Simulation summary

Task: estimate the SevenNet-l3i5 (machine-learned potential) result for Ba2AsBr in R-3m.
Answer: volume 39.2 Å³/atom

Task: estimate the GGA-PBEsol result for OsAl₂B₂ in P4/mbm.
Answer: volume 10.4 Å³/atom